compound	space group	theory	result
TaCo4Cu	F-43m	PBEsol	average DOS within approximately ±0.2 eV of the Fermi level 1.341 states/eV per atom; DOS spin polarization near E_F -53.23 %; G_VRH 102.1 GPa; Young's modulus E in the Hill approximation 268.8 GPa; C11 366.3 GPa; C12 181.6 GPa
V6W	R-3	vdW-DF2	average DOS within approximately ±0.2 eV of the Fermi level 1.538 states/eV per atom